{"formula": "rutile tin dioxide", "sg": "P42/mnm", "case": "tin vacancy defect, charge -3, spin 1/2, about C1 symmetry, nucleus: Sn with 6 O at 2.06 to 2.07 Å, 3.56 Å from the atom with the most spin", "xc": "r2SCAN on HSE06 geometries", "remark": "the isotropic part lacks core polarization", "isotropic ¹¹⁹Sn hyperfine coupling constant A_iso [MHz]": 34.6, "anisotropic part (A∥ − a)/2 of the ¹¹⁹Sn hyperfine interaction [MHz]": -1.06}